crystal & space group & system & method & remark & result \\
\hline
Ca$_4$GeP$_4$ & P4$_2$/nmc & Ge vacancy & DFT-HSE06 & further charges may be stable & E(+2/0) - E$_{VBM}$ 0.68 eV; E$_{CBM}$ - E(+2/0) 0.12 eV \\
CuGa2AsTe2 & I-4m2 & Ga on Cu's site & DFT-HSE06 & further charges may be stable & E(+2/0) - E$_{VBM}$ 0.67 eV; E$_{CBM}$ - E(+2/0) 0.27 eV \\
a-Zr$_{18.18}$Al$_{18.18}$O$_{63.64}$ & - & Cr incorporated on the Al site, mean over sites & DFT-HSE06 & this method failed its lab check; a learned potential made the glass & E(+2/0) - E$_{VBM}$ 1.28 eV; E$_{CBM}$ - E(+2/0) 3.99 eV \\
Bi$_6$SeO$_{12}$ & R-3 & vanadium incorporated on the Bi sublattice & r²SCAN with HSE06 band edges & further charges may be stable & E(+2/0) - E$_{VBM}$ 0.70 eV; E$_{CBM}$ - E(+2/0) 2.32 eV \\
As2TeSe2 & C2/m & Ge on As's site, site 4i at 0.3 0 0.86 & r²SCAN+rVV10 with HSE06 band edges & - & E(+1/0) - E$_{VBM}$ 0.30 eV; E$_{CBM}$ - E(+1/0) 0.70 eV; E(0/-1) - E$_{VBM}$ 0.39 eV; E$_{CBM}$ - E(0/-1) 0.61 eV \\
K$_2$TiO$_3$ & Cmcm & interstitial H & DD-RSH-CAM & - & E(+1/-1) - E$_{VBM}$ 5.29 eV; E$_{CBM}$ - E(+1/-1) 2.16 eV \\
ZrNBr & R-3m & O incorporated on the Br sublattice & r²SCAN+rVV10 with HSE06 band edges & - & E(+1/0) - E$_{VBM}$ 0.08 eV \\
Ta$_2$Pt$_3$Se$_8$ & Pbam & Pt vacancy, site 2a at 0 0 0 & DFT-HSE06 & - & E(0/-1) - E$_{VBM}$ 0.68 eV; E$_{CBM}$ - E(0/-1) 0.48 eV; E(-1/-2) - E$_{VBM}$ 0.91 eV; E$_{CBM}$ - E(-1/-2) 0.26 eV \\